Computed values

We ran PBEsol on hexagonal C$_{2}$SiTi [P6$_{3}$mc] and found that its hole eff. mass (directional harmonic avg.) is 0.738 m_0, its G$_{VRH}$ is 76.10 GPa, its E$_{Hill}$ is 200.9 GPa, its elastic stiffness coefficient c$_{11}$ is 342.8 GPa and its elastic stiffness coefficient c$_{12}$ is 124.7 GPa. When Pb4Sn3Te7 [C2/m] (+3% uniaxial strain along [100], other dimensions held) is calculated with PBE (remark: doubtful), the hole eff. mass (directional harmonic avg.) is 0.115 m_0. When tetragonal ordered Ge$_{0.5}$Si$_{0.5}$O$_{2}$ [P-42$_{1}$m] is calculated with RPBE, the hole eff. mass (directional harmonic avg.) is 1.313 m_0. We ran PBE on beta-NaFeO2-type magnesium silicon nitride (-0.5% equibiaxial strain in (010)) and found that its hole eff. mass (directional harmonic avg.) is 1.422 m_0, its energy difference ΔE with respect to the unstrained lattice is 0.509 meV atom⁻¹ and its half-trace of the in-plane stress tensor (compression negative) is -1.395 GPa. We ran PBE+D3 on demicheleite-(Br) (bismuth sulfobromide) and found that its hole eff. mass (directional harmonic avg.) is 0.729 m_0. We ran LDA on orthorhombic ClHOPb [Pnma] (remark: doubtful) and found that its hole eff. mass (directional harmonic avg.) is 1.361 m_0. When tetragonal CaCdF$_{4}$ [P4/mmm] (+0.8% equibiaxial strain in (100)) is calculated with MS2, the hole eff. mass (directional harmonic avg.) is 2.027 m_0. We ran PBEsol on orthorhombic AsB$_{2}$GaSb$_{2}$ [Imm2] (remark: doubtful: the gap is so narrow that the bands may be inverted) and found that its hole eff. mass (directional harmonic avg.) is 0.166 m_0. We ran r²SCAN+rVV10 on orthorhombic CO$_{6}$Si$_{2}$ [C222] (remark: doubtful) and found that its hole eff. mass (directional harmonic avg.) is 2.463 m_0. When monoclinic InLi$_{7}$O$_{4}$ [C2/m] is calculated with PBEsol, the hole eff. mass (directional harmonic avg.) is 3.457 m_0. We ran PBEsol on TiGe3O8 [C2/m] and found that its hole eff. mass (directional harmonic avg.) is 1.437 m_0. We ran PBEsol on tetragonal O$_{6}$Pb$_{2}$SnZr [P4mm] and found that its hole eff. mass (directional harmonic avg.) is 0.667 m_0.